Sr2Hf3O8 (No. 12), Vac_O center, Wyckoff 4i, x = 0.4, y = 0, z = 0.54, growth conditions giving the defect its lowest formation energy | r2SCAN with HSE06 band edges (remark: further charges may be stable) | defect formation energy at the valence band maximum (q = +2): -6.34 eV | defect formation energy at the valence band maximum (q = +1): -3.02 eV | defect formation energy at the valence band maximum (q = 0): 1.27 eV
wurtzite AlN (P63mc), Ge on Al's site next to Mg on Al's site | PBE0 | donor level (+/0) above Ev: 0.58 eV | transition level (0/2-) above Ev: 5.58 eV